{"compound": "gas-phase abstraction MoHCp(CO)3 + Cl → MoCp(CO)3 + HCl", "method": "transition-state theory with Eckart tunneling on ωB97M-V//ωB97X-D3(BJ)", "remark": "not checked against measurements; in ωB97M-V at 300 °C it's limited by collisions, so only an upper bound; overstated, as the saddle lies below the reactants", "log10(k_∞/k_coll) at 100 °C": 0.0, "log10(k_∞/k_coll) at 200 °C": 0.0, "log10(k_∞/k_coll) at 300 °C": 0.0, "log10(k_∞/k_coll) at 400 °C": 0.0}
{"compound": "bare rutile SnO2(110)", "system": "ordered monolayer of the phosphonic acid C11H23O3P (R-PO(OH)2 → RPO3H* + H*, R = undec-10-enyl, H* on a surface anion), 3.11 molecules per nm², 2 per cell", "method": "optB88-vdW on rev-vdW-DF2 geometries", "remark": "this kind of calculation missed its lab check; sensitive to the slab's thickness; such changes were mostly too negative; a proton has passed between the heads, so the equation gives their average form", "surface-dipole contribution to the work function change on coating (vacuum-level step, no band bending) [eV]": -1.18}
{"compound": "cubic diamond (C)", "system": "S_C-V_C complex, global-minimum configuration found for each charge state", "method": "HSE", "relaxation volume in charge state 0 [Å³]": 1.0, "strain derivative of the formation energy in charge state 0 under tensile biaxial strain in the (001) plane [meV/%]": -49, "strain derivative of the defect formation energy for uniaxial stress along [110] (tensile strain positive), charge state 0, minimum over defect orientations [meV/%]": -189, "highest slope of formation energy vs. tensile strain among defect orientations, uniaxial stress along [110], charge 0 [meV/%]": 140}
{"compound": "amorphous In-Zn oxide (In:Zn = 5:1)", "system": "O atom (bonded to 1 In and 3 Zn; 3.53 Å from the defect) at an O vacancy (charge +2; the missing O was bonded to 1 In and 2 Zn; nearest metals In at 2.2 Å, Zn at 2.3 Å, Zn at 2.5 Å, In at 3.2 Å and In at 3.7 Å)", "method": "r²SCAN", "remark": "not checked against measurements; a learned potential made the glass; without the cell's charged background, about 0.2 eV higher per unit of positive charge; with the core hole its sign may differ", "O 1s binding energy shift in the initial-state approximation, relative to the O mean in the pristine film [eV]": 0.16, "initial-state contribution to the O 1s binding energy shift, referenced to the same atom with no defect present [eV]": 0.14}
{"compound": "adsorbate-free β-Ga2O3(010)", "system": "surface O atom (bonded to H and 2 Ga; 0.1 Å below the adsorbate-free surface's top heavy atom) beside reacted HCOOH (split into CHO2 (on Ga) and H (on O)), adsorbed at an areal density of 0.73/nm²", "method": "r2SCAN on r2SCAN+rVV10 geometries", "remark": "the surface is metastable, as it has a lower form; other products may be lower", "atoms-in-molecules (AIM) charge on O in the ground state [e]": -1.27, "final-state Bader charge of O, including the core-hole charge [e]": -0.86}
{"compound": "the transition state of the gas-phase ligand exchange WBr5 + BCl3 → WBr4Cl + BBrCl2", "system": "doublet path, step 2 of 2", "method": "ωB97X-D3(BJ)", "absolute value of the imaginary frequency [1/cm]": 122, "Hirshfeld charge of the first reactant fragment [e]": 0.09, "net spin population (α − β) on the first reactant moiety": 0.93}
{"compound": "dissociation of adsorbed SiH2Cl2 into adsorbed SiH2Cl and Cl on CH2CHCH2-precovered Ni/Si-terminated NiSi(111) (1.7 CH2CHCH2/nm²)", "system": "lateral cell area: 1.16 nm²", "method": "harmonic transition-state theory on optB88-vdW//rev-vdW-DF2", "remark": "the same calculation in rev-vdW-DF2 missed its lab check on clean surfaces' barriers; any barrier to entering the layer is left out; the saddle is mainly another motion than the bond's breaking", "log10(reaction probability per collision from the gas) at 300 °C, site blocking by the layer ignored": -1.2}
{"compound": "rutile GeO2", "space_group": "P42/mnm", "system": "Tc_Ge, charge -1, spin 1, about D2h symmetry, nucleus: Tc with 6 O at 2.00 to 2.01 Å, part of the defect and with the most spin", "method": "PBEsol on HSE06 geometries", "Voronoi spin population of the atom [electrons]": 1.569}